DFT results

Calculations on Cu2NiO3 in Pmmn with MACE-MPA-0 (machine-learned potential) (remark: not the ground state) yield a bulk modulus of 110 GPa.
With r2SCAN, we obtain for Ta3Mo3C5N in P2 a bulk modulus of 338 GPa.
With PET-OMat-S (machine-learned potential), we obtain for LaYCoIn in Cmc21 a bulk modulus of 50 GPa.
With PET-OMat-S (machine-learned potential), we obtain for NbRuCoAg in Pmmm a bulk modulus of 187 GPa.
Calculations on Ga5PAs4 in I-4m2 with SevenNet-l3i5 (machine-learned potential) yield a bulk modulus of 64 GPa.
Calculations on Zr3Ti2Ag in P4/mmm with MACE-MPA-0 (machine-learned potential) yield a bulk modulus of 101 GPa.
With rVV10, we obtain for CoSeBr in C2/m (remark: doubtful: it relaxed to a cell whose proportions differ from the given one's by over 8%) a bulk modulus of 39 GPa.
Calculations on Ca4MgAg in P4/mmm with HSE06 yield a bulk modulus of 23 GPa.
Calculations on KC2N2I in C2/m with PBEsol yield a bulk modulus of 11 GPa.
Calculations on Cd3Hg2S2Se3 in R3m with Stillinger-Weber (force field) yield a bulk modulus of 57 GPa.
With PET-OMat-S (machine-learned potential), we obtain for TlCuBiCl6 in C2 a bulk modulus of 12 GPa.
With SevenNet-0 (machine-learned potential), we obtain for Ca2MgTe2S in Immm a bulk modulus of 43 GPa.